{"formula": "zinc-blende gallium phosphide", "sg": "F-43m", "case": "magnesium atom occupying a gallium lattice site, ground-state configuration in each charge state", "xc": "HSE06", "remark": "not checked against measurements", "relaxation volume (charge -1, Fermi level at the valence band top) [Å³]": 6.8, "relaxation volume (charge -1, Fermi level at the conduction band bottom) [Å³]": 10.0, "slope of the formation energy with tensile biaxial strain in the (001) plane (charge -1, Fermi level at the valence band top) [meV/%]": -42, "slope of the formation energy with tensile strain under uniaxial stress along [110] (charge -1, Fermi level at the valence band top) [meV/%]": -21}
{"formula": "hydrogen interstitial defect in a-In-Ga-O, In/Ga = 1/1", "case": "180-atom model no. 8, EF = E_CBM, chemical potential from ½H2", "xc": "r2SCAN", "remark": "a learned potential made the glass; the activation energy is too high, to judge by measurements", "lowest formation energy plus long-range migration barrier (charge +1) [eV]": 0.26}